{"formula": "Cu substituting for Al at the coincidence interface of RuAl(110) with Ti-terminated TiN(111)", "case": "one solute atom per 1.64 nm², matched at 13:21 surface cells, rotated by 11.3°, TiN strained by 1.7% and -1.2%", "xc": "r2SCAN", "remark": "not checked against measurements; an idealized interface, with no sites tried inside the TiN", "solute binding energy at the most stable site relative to a substitutional site in bulk RuAl, negative if bound [eV]": -0.45}
{"formula": "Sn substituting for Ru at the Σ5 (310)[001] symmetric tilt grain boundary in CsCl-type RuAl", "case": "substituting for Ru 1.2 Å from the boundary plane, one solute atom per 0.84 nm²", "xc": "r2SCAN", "remark": "not checked against measurements", "solute segregation energy, referenced to a substitutional site in bulk RuAl (negative values favour segregation) [eV]": 0.63}